Computed values

crystal	method	remark	migration energy barrier in the [001] direction [eV]	migration energy barrier in the [1-30] direction [eV]	lowest activation energy for migration along the boundary minus that in the bulk [eV]	migration barrier in the easiest direction minus the bulk's, plus the segregation energy [eV]
diffusion of the pair of substitutional Cl and a vacancy on Ni sites along the Σ5 (310)[001] symmetric tilt grain boundary in CsCl-type NiAl	RPBE	not checked against measurements; a lower path may exist	1.57	3.14	-1.01	-2.96